At the PBEsol level, HgCdSeTe (space group Fmm2) shows a computed E_gap of 0.00 eV. According to HSE06, ordered Cs0.75K0.25F (space group R3m) has a formation energy from the elements of -2.71 eV/atom. According to LDA, CsKTeSe (space group P3m1) (+1.2% uniaxial deformation along [11-20]) has an E(ε) − E(0) of 0.238 meV/atom and a uniaxial stress (tension positive) of 0.158 GPa. At the PBEsol level, HfZrSi4C6 (space group Cm) (biaxially strained by +2% in the (001) plane) shows a hole effective mass mh* harmonically averaged over directions of 0.969 m_0, an E(ε) − E(0) of 7.787 meV/atom and an average in-plane stress (tensile positive) of 5.505 GPa.